With DD-PBE0 on HSE06 geometries, we obtain for a pair made of a vacancy on the nitrogen sublattice and silicon incorporated on the aluminum sublattice (V_N–Si_Al) in wurtzite aluminium nitride (P6_3mc) (charge +1, spin 1/2, about Cs symmetry, nucleus: Al with 4 N at 1.87 to 1.92 Å, 3.09 Å from the atom with the most spin, mean of 2 alike) a ²⁷Al CQ of 3.68 MHz and a spin density integrated over the atom's Voronoi cell of 0.007 electrons.
Calculations on a pair made of a vacancy on the aluminum sublattice and magnesium incorporated on the aluminum sublattice (V_Al–Mg_Al) in theta-aluminum(III) oxide (charge -1, spin 3/2, on the Al site with 4 O at a mean 1.77 Å and the Al site with 6 O at a mean 1.93 Å, about Cs symmetry, nucleus: Al with 6 O at 1.82 to 1.95 Å, 4.78 Å from the atom with the most spin, mean of 2 alike) with DD-PBE0 on HSE06 geometries (remark: the ground state is unsure) yield a ²⁷Al CQ of 5.19 MHz and a spin density integrated over the atom's Voronoi cell of -0.009 electrons.